DFT results

| Compound | System | Theory | Remark | kB T² d ln k_des/dT for molecular desorption at 250 °C [eV] | log10 k_des (k_des in s⁻¹) for desorption of the intact molecule at 150 °C | log10 k_des (k_des in s⁻¹) for desorption of the intact molecule at 250 °C | log10 k_des (k_des in s⁻¹) for desorption of the intact molecule at 350 °C | log10 k_des (k_des in s⁻¹) for desorption of the intact molecule at 450 °C |
|---|---|---|---|---|---|---|---|---|
| amino-functionalized HfO2(001) (monoclinic phase, μ-NH2 coverage 3.8/nm², μ-OH coverage 3.8/nm²) | MoOCl4 adsorbed, lateral cell area: 1.06 nm² | transition-state theory on optB88-vdW//r²SCAN+rVV10 | not checked against measurements; the slab has a lower form | 1.03 | 5.8 | 8.2 | 9.7 | 10.9 |